Computed values

When an O atom (neighbours Ga at 1.88 Å (which has 4 O), In at 2.04 Å (4 O), In at 2.19 Å (4 O); 3.09 Å from the defect) at an O vacancy (charge +2; the missing O was bonded to 1 In, 1 Ga and 1 Zn; nearest metals In at 2.4 Å, Zn at 2.5 Å, Ga at 3.0 Å, Ga at 3.4 Å and Zn at 3.8 Å) in amorphous InGaZnO4 of low density (4.75 g/cm³) is calculated with r²SCAN (remark: not checked against measurements; a learned potential made the glass; includes a lasting rearrangement of the glass; without the cell's charged background, about 0.2 eV higher per unit of positive charge; with the core hole its sign may differ), the O 1s binding energy shift without final-state effects, relative to the O average in the defect-free film is 0.64 eV and the ΔE_B(O 1s, initial state) with respect to the same site in the defect-free cell is 0.55 eV.
We ran PBE0-D3(BJ) on r2SCAN+rVV10 geometries on one CO molecule in amorphous SiO2 (at one cell's lowest site, centred 3.34 Å from the nearest atom of the undisturbed glass, closest contact C to O 3.23 Å) (remark: not checked against measurements; a learned potential made the glass) and found that its incorporation energy relative to the isolated gas species (negative if bound) is -0.35 eV.
When the surface reaction CH₂C(C)C(CH₂)O_ads → CH₂CO_ads + CH₂CC_ads over Ru(101̄1) is calculated with r2SCAN+rVV10//rev-vdW-DF2 (remark: the same calculation in rev-vdW-DF2 missed its lab check), the forward activation barrier from the adsorbed reactant is 0.72 eV.
We ran transition-state theory on ωB97M-V//r2SCAN+rVV10 on the reaction Hf(NMe2)4 → HfC8H24N4(H)* (in which the surface's O-H bond parts, with what it took from the surface in brackets; Hf(NMe2)4 = tetrakis(dimethylamido)hafnium) at a full inhibitor layer of methoxytrimethylsilane (bound by SiMe3(OMe) + H* → SiC3H9* + CH4O; 2.5 per nm²), less one molecule per cell, on a-HfO₂ with a surface OH coverage of 6.7 per nm² (1.19 nm² cell, gas at 10 Pa) (remark: not checked against measurements; from a constrained structure, not a true saddle; one patch of a glass that a learned potential made; with estimated vibrations) and found that its log10(k/s⁻¹) from the adsorbed state at 250 °C is 7.5.